crystal	space group	case	functional	remark	substitutional energy [eV]
SnGe13	P1	Ga substituting for Ge (site 12 of 13), 1 in 26	HSE06	doubtful: it includes the strain energy of another functional's geometry	0.27
Ga7InTe4S4	P3m1	As dopant on a Te site (AsTe) (site 2 of 4), sublattice concentration 1/12	r²SCAN+D3(BJ)-ATM	-	0.90
KS (dipotassium disulfide)	P-62m	Se dopant on a S site (SeS) (site 1 of 2), sublattice concentration 1/18	PBEsol	-	0.12
GeSi3C3Sn	Pm	Sb dopant on a Sn site (SbSn), sublattice concentration 1/4	r²SCAN+SOC	-	1.28
TiLa3Sb5	P63/mcm	Zr dopant on a Ti site (ZrTi), sublattice concentration 1/4	r2SCAN	-	-0.57
Ga4Rh3	R-3m	Au dopant on a Rh site (AuRh) (14-fold site), sublattice concentration 1/12	PBEsol	-	1.12
epsilon-FeSi	P213	Li substituting for Si, 1 in 16	PET-OMat-S (machine-learned potential)	-	1.87
Al13Co4	Pnnm	Si dopant on an Al site (SiAl) (site 8 of 15), sublattice concentration 1/78	r2SCAN	-	0.59
Sn4CuCo	P4/mmm	Mn dopant on a Cu site (MnCu), sublattice concentration 1/4	PET-OMat-S (machine-learned potential)	-	0.33
Pd3Te8	R-3	Pt substituting for Pd, 1 in 9	HSE06	-	-0.06
Ba3Hf2InO9	P-3m1	Ca substituting for Ba (site 1 of 2), 1 in 6	rev-vdW-DF2	doubtful: it includes the strain energy of another functional's geometry	0.73
AgSc3Mg4	P4/mmm	Hf dopant on a Sc site (HfSc) (14-fold site), sublattice concentration 1/12	AM05	doubtful: it includes the strain energy of another functional's geometry	0.62
AlInTiHf	P4mm	Zr dopant on a Hf site (ZrHf), sublattice concentration 1/8	SG4	-	-0.23
ZnAu2Pt	P4/mmm	In dopant on an Au site (InAu), sublattice concentration 1/16	r2SCAN	-	-0.36
ZrSn3S6Se2	P3m1	Te substituting for Se (next to 3 Zr), 1 in 6	SevenNet-l3i5+D3(BJ) (machine-learned potential)	-	0.69
Sn3Cd2MgO6	P1	Ga dopant on a Cd site (GaCd) (site 1 of 2), sublattice concentration 1/4	rVV10	doubtful: it relaxed to a cell whose proportions differ from the given one's by over 8%	0.13